At the vdW-DF-C09 level, InAl2Ga2PAs4 in Cm (remark: doubtful: it includes the strain energy of another functional's geometry) shows an alloy formation enthalpy from the Cm parent compounds InAl4PAs4 and InGa4PAs4 of 0.847 meV per atom.
According to PET-OMat-S (machine-learned potential), tetragonal YPtAuAg in No. 119 (+1% uniaxial strain along [001], other dimensions held) (remark: without LO-TO splitting) has a highest Γ-point phonon frequency of 179 cm⁻¹.
According to HSE06, tetragonal Ta2AuAl in No. 139 (remark: without LO-TO splitting) has a highest Γ-point phonon frequency of 312 cm⁻¹.
According to r2SCAN+D4, rhombohedral LiH (lithium hydride) in No. 160 (-1.5% biaxial strain in the (0001) plane) has a static dielectric constant of 12.1. In experiments on unstrained LiH (Fm-3m), the static permittivity is 13.2 (298 K, lithium-6 isotope).
According to PBEsol, trigonal LiScTe2 in No. 164 has a lowest zone-center optical phonon frequency (negative if imaginary) of 97.67 cm⁻¹.
According to LDA, orthorhombic HfSi2GeO8 in No. 35 has a me* of 0.47 mₑ.
According to PBEsol, trigonal Sc2Tl2SSe3 in No. 156 (remark: without LO-TO splitting) has a highest Γ-point phonon frequency of 310 cm⁻¹.
According to LDA, tetragonal Ag4Li2InGa in No. 123 has a N(E) within ~0.2 eV of EF of 0.282 states/eV per atom.